crystal & space group & functional & percent change in lattice parameter a per 1% change in volume & percentage b-axis strain at 1% volumetric strain & percent c-axis strain at 1% volumetric strain \\
\hline
Cl2 O1 Ru1 & Immm, orthorhombic & r²SCAN+rVV10 & 0.03 & 0.04 & 0.93 \\
Mg4ZnO5 & C2/m & r²SCAN & 0.33 & 0.34 & 0.33 \\